According to vdW-DF-cx, MgZn3S4 [P3m1] has a hole eff. mass (directional harmonic avg.) of 0.489 m0.